crystal  theory  q(Ni) (Hirshfeld, reactant 1) [e]  Ge–H bond length (reacting bond, second reactant) [angstrom]  MBO(Ge–H) for the reacting bond in the second reactant  q(Ge) (Hirshfeld, second reactant) [e]
gas-phase GeH4 activation by NiCl2 through oxidative addition to yield NiH(GeH3)Cl2  ωB97X-D3(BJ)  0.41  1.53  0.96  0.24